First-principles data

Formula & Symmetry & Theory & Result \\
\hline
NbNiPd & Cmcm & DFT (r2SCAN) & average QTAIM atomic volume of Nb 13.4 Å³; average QTAIM atomic volume of Ni 13.0 Å³; average QTAIM atomic volume of Pd 16.1 Å³ \\
SnPdY & P-62m, #189 & DFT (r2SCAN) & density of states at the Fermi energy 0.55 per eV per atom \\
HfPd9Ga2 & P4/mmm & DFT (r2SCAN) & number of 5d electrons per hafnium atom in filled states 2.7; centre of gravity of the occupied Hf 5d states with respect to the Fermi energy -3.10 eV; number of 4d electrons per palladium atom in filled states 9.3; centre of gravity of the occupied Pd 4d states with respect to the Fermi energy -2.79 eV; number of 4s electrons per gallium atom in filled states 1.3; centre of gravity of the occupied Ga 4s states with respect to the Fermi energy -6.17 eV \\
CoV6Si & Pm-3, #200 & DFT (r2SCAN) & heat of formation -0.30 eV per atom \\
Mo2WTe4Se2 & P3m1, #156 & r²SCAN+rVV10 & m_h (∥ ab) 0.55 m_e \\
Ir3SrB2 & P6/mmm, #191 & DFT (r2SCAN) & bulk modulus B_0 235 GPa \\
Zn2La13 & P-1, #2 & DFT (r2SCAN) & bulk modulus B_0 24 GPa \\
Sc3Rh5Pd2P2 & I4/mmm & DFT (r2SCAN) & average QTAIM atomic volume of Sc 10.3 Å³; average QTAIM atomic volume of Rh 16.4 Å³; average QTAIM atomic volume of Pd 22.8 Å³; average QTAIM atomic volume of P 14.4 Å³ \\
MoNb2Mg2O8 & C2/c, #15 & r²SCAN+U & width of the fully spin-polarized energy window below the VBM 1.81 eV; conduction band edge splitting ΔE_c between spin channels 0.12 eV \\
BiGaRh2Nb2 & I-42d, #122 & r²SCAN shifted to the HSE06 gap & calculated optical absorption onset relative to E_g 0.30 eV; photon energy at which the direct absorption coefficient reaches 10 μm⁻¹ 1.87 eV; coefficient of direct absorption for 589 nm light 37 per μm; ideal solar cell efficiency for a 0.5 μm thick absorber with direct absorption only 24.8 % \\
C24H10Br2F8N4 & P-1, #2 & hybrid DFT (HSE06) & calculated energy gap 2.81 eV \\
La3Ag4Zn4 & Immm & DFT (r2SCAN) & unscreened plasma frequency 3.92 eV; rms band velocity at the Fermi level 4.07 ×10⁵ m/s; ρλ 14.3 ×10⁻¹⁶ Ω m²; lowest plasma frequency ω_p 3.75 eV; largest principal plasma frequency 4.13 eV; figure of merit ρλ along the optimal transport axis 13.1 ×10⁻¹⁶ Ω m² \\